Computed values

- sublimation Cu4(C6H14PSe2)4(s) → Cu4(C6H14PSe2)4(g) (C6H14PSe2 has SMILES CC(C)P(=[Se])([Se-])C(C)C), 4 formula units per primitive cell of the P21/c molecular crystal: r2SCAN+rVV10//rev-vdW-DF2 (remark: the same calculation in rev-vdW-DF2 missed its lab check on differences between like compounds) static sublimation energy (no vibrations) 230.5 kJ/mol, sublimation enthalpy at 298 K (estimated as the static energy minus 2RT) 225.6 kJ/mol
- the sublimation In2(C7H16NO)2(tBu)4(s) → In2(C7H16NO)2(tBu)4(g) (C7H16NO has SMILES CC(C)(C)NCCC[O-]), molecular crystal, space group C2/c, 4 formula units per primitive cell, hypothetical packing copied from the Ga analogue, an ordered model of a disordered crystal: r2SCAN+rVV10//rev-vdW-DF2 (remark: the same calculation in rev-vdW-DF2 missed its lab check on differences between like compounds) static sublimation energy (no vibrations) 177.1 kJ/mol, sublimation enthalpy at 298 K (estimated as the static energy minus 2RT) 172.2 kJ/mol